DFT results

| crystal | theory | remark | activation enthalpy at 298 K (from separated reactants, singlet path) [kJ/mol] |
|---|---|---|---|
| IrCl(CO)3 + HCl → IrHCl2(CO)3 (gas phase, oxidative addition) | r2SCAN-D4//ωB97X-D3(BJ) | the same calculation in ωB97M-V missed its lab check on activation energies | 63.0 |